Computed values

the study of doping limits (r²SCAN, against HSE06's band edges) predicts that orthorhombic SrSnO3 (space group Pnma) has a p-type doping limit relative to the valence band maximum of 0.93 eV and an n-type pinning energy below the CBM of -0.94 eV.

the study of doping limits (r²SCAN, against HSE06's band edges) gives pyrochlore Ti2Y2O7 a p-type doping limit relative to the valence band maximum of 1.56 eV, an n-type pinning energy below the CBM of 0.43 eV and a doping limit (lesser of n-type and p-type) of 0.43 eV.

the study of doping limits (r²SCAN+rVV10, against HSE06's band edges) predicts that rhombohedral InScTe3 (space group No. 160) has a p-type doping limit relative to the valence band maximum of -0.25 eV, an n-type pinning energy below the CBM of 0.13 eV and a doping limit (lesser of n-type and p-type) of -0.25 eV.

the study of doping limits (r²SCAN, against HSE06's band edges) predicts that orthorhombic SnTi2CaO6 (space group No. 26) has a p-type doping limit relative to the valence band maximum of 0.63 eV and an n-type pinning energy below the CBM of 1.09 eV.

the study of doping limits (r²SCAN, against HSE06's band edges) predicts that orthorhombic ZnMgO2 (space group No. 33) has a p-type doping limit relative to the valence band maximum of 0.20 eV, an n-type pinning energy below the CBM of -1.10 eV and a doping limit (lesser of n-type and p-type) of -1.10 eV.

the study of doping limits (r²SCAN, against HSE06's band edges) predicts that monoclinic Cu2SiTe3 (space group No. 9) has a p-type doping limit relative to the valence band maximum of -0.70 eV and an n-type pinning energy below the CBM of 0.52 eV.

the study of doping limits (r²SCAN, against HSE06's band edges) gives LiNbO3-type TiZnO3 a p-type doping limit relative to the valence band maximum of 2.04 eV, an n-type pinning energy below the CBM of 0.92 eV and a doping limit (lesser of n-type and p-type) of 0.92 eV.

the study of doping limits (r²SCAN, against HSE06's band edges) predicts that trigonal Mg3SeS2 (space group No. 164) has a p-type doping limit relative to the valence band maximum of -0.17 eV and an n-type pinning energy below the CBM of -0.008 eV.

the study of doping limits (r²SCAN, against HSE06's band edges) predicts that tetragonal ZnCu2SiTe4 (space group No. 82) has a p-type doping limit relative to the valence band maximum of -0.09 eV, an n-type pinning energy below the CBM of 0.82 eV and a doping limit (lesser of n-type and p-type) of -0.09 eV.

the study of doping limits (r²SCAN, against HSE06's band edges) gives chalcopyrite GaAgTe2 a p-type doping limit relative to the valence band maximum of -0.31 eV and an n-type pinning energy below the CBM of 0.32 eV.

the study of doping limits (r²SCAN, against HSE06's band edges) predicts that MgZn4O5 (space group P3m1) has a p-type doping limit relative to the valence band maximum of 0.08 eV.

the study of doping limits (r²SCAN+rVV10, against HSE06's band edges) predicts that CdZn4Te5 (space group I-4) has a p-type doping limit relative to the valence band maximum of -0.52 eV and an n-type pinning energy below the CBM of 0.34 eV.

the study of doping limits (r²SCAN+rVV10, against HSE06's band edges) predicts that monoclinic Ta3O6N (space group No. 8) has a p-type doping limit relative to the valence band maximum of 3.22 eV.

the study of doping limits (r²SCAN, against HSE06's band edges) predicts that La3InTe6 (space group Cmc21) has a p-type doping limit relative to the valence band maximum of 0.03 eV.

the study of doping limits (r²SCAN+rVV10, against HSE06's band edges) gives tetragonal Zn2GeSiP4 (space group No. 82) a p-type doping limit relative to the valence band maximum of -0.04 eV and an n-type pinning energy below the CBM of 0.10 eV.

the study of doping limits (r²SCAN+rVV10, against HSE06's band edges) predicts that monoclinic SnZnAg2Se3S (space group No. 8) has a p-type doping limit relative to the valence band maximum of -0.14 eV and an n-type pinning energy below the CBM of 0.04 eV.